{"formula": "ordered In0.5Al0.5N", "sg": "P3m1", "case": "(11-20) facet, 6.6 Å thick film", "xc": "DFT (PBEsol)", "surface energy [J/m²]": 1.50}